DFT results

rhombohedral HfSrSb2 (R-3m, rhombohedral); DFT (PBEsol); density of states N(E) averaged over approximately E_F ± 0.4 eV: 0.259 states/eV per atom
Ba2Au3InGa4 (P-4m2), neutral Ga-on-Au antisite (5-fold site), 30-atom cell; BEEF-vdW; density of states N(E) averaged over approximately E_F ± 0.4 eV: 0.487 states/eV per atom
tetragonal SnNiRhLaAs (P4/nmm, tetragonal); optPBE-vdW; calculated energy gap: 0.00 eV
La2MnIr3 (R-3m); DFT (PBEsol); density of states N(E) averaged over approximately E_F ± 0.4 eV: 0.693 states/eV per atom; spin polarization around the Fermi energy: -9.81 %; max. atomic spin moment m_s: 2.856 Bohr magnetons
tetragonal InZnAu4Sr(100) surface (I-4m2, tetragonal), 10.6 Å film; r2SCAN meta-GGA; average distance from each atom to its closest neighbor: 2.789 angstrom; extent of the slab's atomic coordinates along the surface normal: 9.820 angstrom; shortest nearest-neighbor distance: 2.721 angstrom
Y4BSe2S (Cmmm); HSEsol; atomic volume: 21.7 Å³ per atom
rhombohedral CuAcF6 (R-3m, rhombohedral); r2SCAN meta-GGA; m_e*: 1.39 m_0
La4AgZn3 (P4/mmm); r2SCAN meta-GGA; density of states N(E) averaged over approximately E_F ± 0.4 eV: 0.924 states/eV per atom
tetragonal AuPtMg2Ba(100) surface (I4mm, tetragonal), 6.6 Å film; HSEsol (remark: doubtful: it includes the strain energy of another functional's geometry); E_surf: 0.86 J/m^2
Ba2Ag3Al4Sn (C222); r²SCAN+SOC; density of states N(E) averaged over approximately E_F ± 0.4 eV: 0.506 states/eV per atom
AuCu3-type Tl3Y (Pm-3m, cubic); HSE06 hybrid DFT; calculated energy gap: 0.00 eV [observed: band gap = 0 eV (L1_2, a metal, no gap)]
Ni2Fe, thin (001)-oriented layer, about 9 Å thick, with Pt for the outermost Fe; DFT (PBEsol); magnetization M: 1.01 Bohr magnetons per atom